{"compound": "As3NbO8", "space_group": "Pc, no. 7", "method": "the Bethe-Salpeter equation (on r2SCAN's bands)", "binding energy of the lowest singlet exciton by the Bethe-Salpeter equation [eV]": 0.591, "height of the first bright exciton above the lowest singlet [meV]": 345, "separation of the lowest singlet from the first that isn't dark [meV]": 221, "total oscillator strength of the first bright exciton [per nm³]": 0.15, "best-polarised oscillator strength of the first bright exciton [per nm³]": 0.4, "height of the lowest singlet exciton above the lowest triplet [meV]": 97.6}
{"compound": "vacancy-ordered double perovskite Rb2HfCl6", "space_group": "Fm-3m", "method": "the Bethe-Salpeter equation (on r2SCAN's bands)", "binding energy of the lowest singlet exciton by the Bethe-Salpeter equation [eV]": 1.832, "height of the lowest singlet exciton above the lowest triplet [meV]": 218.1, "best-polarised oscillator strength of the first bright exciton [per nm³]": 2.14, "total oscillator strength of the first bright exciton [per nm³]": 2.14, "separation of the lowest singlet from the first that isn't dark [meV]": 378, "height of the first bright exciton above the lowest singlet [meV]": 378}
{"compound": "SmI3·9H2O", "space_group": "Pmmn, no. 59", "method": "the Bethe-Salpeter equation (on r2SCAN's bands)", "binding energy of the lowest singlet exciton by the Bethe-Salpeter equation [eV]": 0.867, "separation of the lowest singlet from the first that isn't dark [meV]": 38, "height of the first bright exciton above the lowest singlet [meV]": 38}
{"compound": "orthorhombic CaHfO3", "method": "the Bethe-Salpeter equation (on r2SCAN's bands)", "binding energy of the lowest singlet exciton by the Bethe-Salpeter equation [eV]": 0.582, "height of the lowest singlet exciton above the lowest triplet [meV]": 53.1, "best-polarised oscillator strength of the first bright exciton [per nm³]": 4.2, "total oscillator strength of the first bright exciton [per nm³]": 1.39, "separation of the lowest singlet from the first that isn't dark [meV]": 0.000, "height of the first bright exciton above the lowest singlet [meV]": 0.000}